Calculated properties

crystal, space group, system, method, me* [m_0]
CsCaF3, Pm-3m, on the lattice of CsPbF3, PBE, 0.48